DFT results

Q: What does rVV10 give for Cl substituting for S (site 2 of 3) in Re2S3Te (P-1) (1 in 18)?
A: The substitution energy is 1.5 eV.

Task: estimate the PET-MAD-S 1.6 (machine-learned potential) result for Sb substituting for Ti (15-fold site) in Ti5Si3 (P63/mcm) (1 in 20).
Answer: substitution energy 2.3 eV

Q: What does HSE06 give for Cd incorporated on the Zn sublattice (Cd_Zn) in YInZnS3 (Cmcm) (sublattice concentration 1/6) (remark: doubtful: it includes the strain energy of another functional's geometry)?
A: The substitution energy is 0.7 eV.

Task: estimate the BEEF-vdW result for Sb incorporated on the S sublattice (Sb_S) (next to 3 Cd and 1 Mg) in Mg2Cd3HgS6 (Cm) (sublattice concentration 1/18) (remark: doubtful: it includes the strain energy of another functional's geometry).
Answer: substitution energy 3.0 eV